DFT results

LAK run on orthorhombic ordered HfTi2Si0.5Ge0.5O8 (space group Immm, No. 71) (remark: doubtful: it includes the strain energy of another functional's geometry) finished: alloy formation enthalpy from the Cmmm parent compounds HfTi2GeO8 and HfTi2SiO8 = 2.143 meV per atom